At the HSE06 (relaxed in HSE06) level, hydrogen interstitial defect in a-In-Zn-O, In/Zn = 1/2 (averaged across sites) (remark: a learned potential made the glass; not checked against measurements; leaves out levels buried in the valence band, so may be too shallow; some of its traps are shallow in r2SCAN, and may ionise in a larger cell) shows a filled Kohn-Sham defect level relative to the conduction band minimum (charge -1, as a hydroxyl beside two trapped electrons) of -0.66 eV. At the HSE06 hybrid DFT level, V_O in amorphous In-Ga-Zn-O (In:Ga:Zn = 4:2:3 at. ratio) (averaged across sites) (remark: a learned potential made the glass; probably too shallow; leaves out levels buried in the valence band, so may be too shallow; some of its traps are shallow in r2SCAN, and may ionise in a larger cell) shows a filled Kohn-Sham defect level relative to the conduction band minimum (charge 0) of -1.07 eV. According to HSE06 hybrid DFT, V_O in amorphous In-Ga-Zn-O (In:Ga:Zn = 3:2:1 at. ratio) (averaged across sites) (remark: a learned potential made the glass; probably too shallow; leaves out levels buried in the valence band, so may be too shallow; some of its traps are shallow in r2SCAN, and may ionise in a larger cell) has a filled Kohn-Sham defect level relative to the conduction band minimum (charge 0) of -1.08 eV. At the HSE06 (relaxed in HSE06) level, H interstitial in amorphous In-Ga-Zn-O (In:Ga:Zn = 10:1:1) (averaged across sites) (remark: a learned potential made the glass; not checked against measurements; leaves out levels buried in the valence band, so may be too shallow; some of its traps are shallow in r2SCAN, and may ionise in a larger cell) shows a filled Kohn-Sham defect level relative to the conduction band minimum (charge -1, as a hydroxyl beside two trapped electrons) of -0.71 eV.